Simulation summary

| Compound | Symmetry | Functional | Result |
|---|---|---|---|
| triclinic Cr2VO5 | #2 | PBE+U | mean atomic volume 10 Å³/atom |
| ZrNBr | P-3m1 | r2SCAN+rVV10 | E_form -1.9 eV/atom |